Crystal & Case & Method & Remark & Result \\
\hline
amorphous SiO$_2$ with 4.1 OH/nm² & reaction O-[C5H10F3Si]* + MoO2Cl2 → O-MoOCl2(O[C5H10F3Si])* at a full inhibitor layer of (dimethylamino)dimethyl(3,3,3-trifluoropropyl)silane (bound by SiMe2(C2H4CF3)(NMe2) + H* → SiC5H10F3* + C2H7N; 2.1 per nm²), less one molecule per cell,, 1.45 nm² cell, gas at 10 Pa & transition-state theory on optB88-vdW//r2SCAN+rVV10 & not checked against measurements; one patch of a glass that a learned potential made; the product can fall back, so it assumes a further step that takes 1 s; the slab has a lower form; with estimated vibrations & log10(net TOF / s⁻¹) at 250 °C, without competing reactions -9.6; log10(net TOF / s⁻¹) at 400 °C, without competing reactions -9.9; log10(net TOF / s⁻¹) at 550 °C, without competing reactions -10.8 \\
Mo(110) with a (2×1) overlayer of 0.5 ML O in threefold hollow sites & reaction [C4H9S]* + MoCl5 → Cl* + [C4H9S]MoCl4* at a full inhibitor layer of butanethiol (bound by BuSH → C4H9S* + ½ H2; 5.0 per nm²), less one molecule per cell,, 1.82 nm² cell, gas at 10 Pa & transition-state theory on r2SCAN+rVV10 & not checked against measurements; each molecule is taken to wait as the bound ion; from a constrained structure, not a true saddle; the adsorbed precursor is ionized, so this holds only at about one per cell; the product can fall back, so it assumes a further step that takes 1 s; the reference layer relaxed to a lower form; the top may be a constrained point on the way into the layer; with estimated vibrations & log10(net TOF / s⁻¹) at 250 °C, without competing reactions -0.4; log10(net TOF / s⁻¹) at 400 °C, without competing reactions -1.8; log10(net TOF / s⁻¹) at 550 °C, without competing reactions -4.0 \\
TiN(111) with a full monolayer of O at the next-layer N lattice sites and 1/3 ML H bonded to O & reaction O-H* + Ru(tmm)(CO)3 → O-Ru(CO)3(tmm·H)* (Ru(tmm)(CO)3 = tricarbonyl(trimethylenemethane)ruthenium) at a full inhibitor layer of 3-hexyne (bound by hexyne + H* → C6H11*; 3.1 per nm²), less one molecule per cell,, 1.62 nm² cell, gas at 10 Pa & transition-state theory on r2SCAN+rVV10 & not checked against measurements; from a constrained structure, not a true saddle; the final products' energy is unknown; with estimated vibrations & log10(net TOF / s⁻¹) at 150 °C, without competing reactions -32.1; log10(net TOF / s⁻¹) at 250 °C, without competing reactions -26.1; log10(net TOF / s⁻¹) at 350 °C, without competing reactions -21.9 \\
amorphous HfO$_2$ with 6.7 OH/nm² & reaction [CHO2]* + Hf(NMe2)4 → NMe2* + [CHO2]Hf(NMe2)3* (Hf(NMe2)4 = tetrakis(dimethylamido)hafnium) at a full inhibitor layer of HCOOH (bound by HCOOH + OH* → CHO2* + H2O; 6.7 per nm²), less one molecule per cell,, 1.19 nm² cell, gas at 10 Pa & transition-state theory on ωB97M-V//r2SCAN+rVV10 & not checked against measurements; from a constrained structure, not a true saddle; one patch of a glass that a learned potential made; the product can fall back, so it assumes a further step that takes 1 s; with estimated vibrations & log10(net TOF / s⁻¹) at 250 °C, without competing reactions -4.8; log10(net TOF / s⁻¹) at 350 °C, without competing reactions -7.4 \\
amorphous Al$_2$O$_3$ with 7.2 OH/nm² & reaction C8H11O3Si* + H2 → C8H12O3Si + H* at a full inhibitor layer of trimethoxy(phenyl)silane (bound by SiPh(OMe)3 + H* → SiC8H11O2* + CH4O; 1.8 per nm²), 1.11 nm² cell, gas at 10 Pa & transition-state theory on HSE06-D3(BJ)//r2SCAN+rVV10 & r2SCAN+rVV10 missed its lab check on layers' densities and losses; crowded by its periodic images; one patch of a glass that a learned potential made; other bonds change too; the slab has a lower form; with estimated vibrations & log10(net TOF / s⁻¹) at 150 °C, without competing reactions -26.4; log10(net TOF / s⁻¹) at 250 °C, without competing reactions -19.6; log10(net TOF / s⁻¹) at 350 °C, without competing reactions -15.0; log10(net TOF / s⁻¹) at 450 °C, without competing reactions -11.7 \\
bare Cu(111) & reaction Ru(chd)(CO)3 → Ru(CO)3* + chd* (Ru(chd)(CO)3 = tricarbonyl(1,3-cyclohexadiene)ruthenium) at a full inhibitor layer of aniline (bound by aniline → C6H6N* + ½ H2; 5.4 per nm²), 1.48 nm² cell, gas at 10 Pa & transition-state theory on r2SCAN+rVV10 & not checked against measurements; a surface atom is drawn up, over an unknown barrier; from a constrained structure, not a true saddle; the final products' energy is unknown; with estimated vibrations & log10(net TOF / s⁻¹) at 150 °C, without competing reactions -36.6; log10(net TOF / s⁻¹) at 250 °C, without competing reactions -29.7; log10(net TOF / s⁻¹) at 350 °C, without competing reactions -24.9 \\
Co(0001) (clean surface) & reaction Hf(MeCp)2Me2 → Hf(MeCp)Me2* + MeCp* (Hf(MeCp)2Me2 = dimethylbis(methylcyclopentadienyl)hafnium), 1.47 nm² cell, gas at 10 Pa & transition-state theory on r2SCAN+rVV10 & this method missed its lab check on sticking probabilities; crowded by its periodic images; from a constrained structure, not a true saddle; with estimated vibrations & log10(net TOF / s⁻¹) at 150 °C, without competing reactions -1.4; log10(net TOF / s⁻¹) at 250 °C, without competing reactions 0.7; log10(net TOF / s⁻¹) at 350 °C, without competing reactions 0.3; log10(net TOF / s⁻¹) at 450 °C, without competing reactions -0.1 \\
W(110), with half a layer of O in threefold hollows (2×1) & reaction MoO2Cl2 → MoOCl2* + O*, 1.13 nm² cell, gas at 10 Pa & transition-state theory on rev-vdW-DF2//r2SCAN+rVV10 & this method missed its lab check on sticking probabilities; a bond of the adsorbed molecule is much longer than in the gas; a higher saddle may lie on the way; a structure isn't fully relaxed; the path was followed in a higher electronic state; the product can fall back, so it assumes a further step that takes 1 s; with estimated vibrations & log10(net TOF / s⁻¹) at 150 °C, without competing reactions 1.9; log10(net TOF / s⁻¹) at 250 °C, without competing reactions 1.6; log10(net TOF / s⁻¹) at 350 °C, without competing reactions 1.5; log10(net TOF / s⁻¹) at 450 °C, without competing reactions 0.5 \\
amorphous Si3N4 with 4.3 NH2 and 4.3 NH per nm² & reaction N-H* + MoCl5 → N-MoCl4* + HCl at a full inhibitor layer of phenol (bound by phenol → C6H5O* + H*; 1.7 per nm²), less one molecule per cell,, 1.16 nm² cell, gas at 10 Pa & transition-state theory on HSE06-D3(BJ)//r2SCAN+rVV10 & not checked against measurements; its edge-sharing tetrahedra may be unusually reactive; its electronic state is in doubt; one patch of a glass that a learned potential made; the slab has a lower form; with estimated vibrations & log10(net TOF / s⁻¹) at 250 °C, without competing reactions 4.1; log10(net TOF / s⁻¹) at 400 °C, without competing reactions 4.1; log10(net TOF / s⁻¹) at 550 °C, without competing reactions 3.9 \\
Ru(10-10) (clean surface) & reaction RuO4 → RuO3* + O*, 0.92 nm² cell, gas at 10 Pa & transition-state theory on optB88-vdW//r2SCAN+rVV10 & r2SCAN+rVV10 missed its lab check on sticking probabilities; a bond of the adsorbed molecule is much longer than in the gas; a higher saddle may lie on the way; its electronic state is in doubt; other bonds change too; r2SCAN+rVV10's magnetism here may be an artefact; the product can fall back, so it assumes a further step that takes 1 s & log10(net TOF / s⁻¹) at 150 °C, without competing reactions -2.8; log10(net TOF / s⁻¹) at 250 °C, without competing reactions -2.2; log10(net TOF / s⁻¹) at 350 °C, without competing reactions -1.8; log10(net TOF / s⁻¹) at 450 °C, without competing reactions -1.5 \\
hydroxylated monoclinic ZrO2(-111), with 4.5 bridging OH per nm² & reaction [C2H3O2]* + HfCl4 → Cl* + [C2H3O2]HfCl3* at a full inhibitor layer of acetic acid (bound by AcOH + OH* → C2H3O2* + H2O; 4.5 per nm²), less one molecule per cell,, 1.33 nm² cell, gas at 10 Pa & transition-state theory on HSE06-D3(BJ)//r2SCAN+rVV10 & not checked against measurements; a higher saddle may lie on the way; an unconfirmed saddle; in the adsorbed product the ligand only bridges to the surface; the product can fall back, so it assumes a further step that takes 1 s; with estimated vibrations & log10(net TOF / s⁻¹) at 150 °C, without competing reactions 3.8; log10(net TOF / s⁻¹) at 250 °C, without competing reactions 3.3; log10(net TOF / s⁻¹) at 350 °C, without competing reactions 2.8 \\
pristine C54-TiSi$_2$(001) & reaction C4H9S* → C4H8 + SH* at a full inhibitor layer of butanethiol (bound by BuSH → C4H9S* + H*; 5.1 per nm²), 1.57 nm² cell & transition-state theory on optB88-vdW//r2SCAN+rVV10 & r2SCAN+rVV10 missed its lab check on layers' densities and losses; the loss may only thin the layer; the slab has a lower form; with estimated vibrations & log10(net TOF / s⁻¹) at 150 °C, without competing reactions -4.5; log10(net TOF / s⁻¹) at 250 °C, without competing reactions -1.1; log10(net TOF / s⁻¹) at 350 °C, without competing reactions 1.3; log10(net TOF / s⁻¹) at 450 °C, without competing reactions 3.0 \\
Si(110), with one H on each top Si atom & reaction GeCl4 → GeCl3* + Cl* (opening one of the surface's Si-Si bonds), 1.25 nm² cell, gas at 10 Pa & transition-state theory on rev-vdW-DF2//r2SCAN+rVV10 & this method missed its lab check on sticking probabilities; a lower path may exist; a structure isn't fully relaxed; with estimated vibrations & log10(net TOF / s⁻¹) at 150 °C, without competing reactions -28.9; log10(net TOF / s⁻¹) at 250 °C, without competing reactions -23.3; log10(net TOF / s⁻¹) at 350 °C, without competing reactions -19.5; log10(net TOF / s⁻¹) at 450 °C, without competing reactions -17.1 \\
disordered RuO$_2$ adlayer on Ru(0001) with surface OH coverage of 3.8 per nm² (model of native RuOx on Ru) & reaction O-H* + Ta(NMe2)5 → O-Ta(NMe2)4* + HNMe2 (Ta(NMe2)5 = pentakis(dimethylamido)tantalum), 1.57 nm² cell, gas at 10 Pa & transition-state theory on r2SCAN+rVV10 & this method missed its lab check on sticking probabilities; a structure isn't fully relaxed; its electronic state is in doubt; one patch of a glass that a learned potential made & log10(net TOF / s⁻¹) at 150 °C, without competing reactions 4.1; log10(net TOF / s⁻¹) at 250 °C, without competing reactions 4.1; log10(net TOF / s⁻¹) at 350 °C, without competing reactions 4.0; log10(net TOF / s⁻¹) at 450 °C, without competing reactions 4.0 \\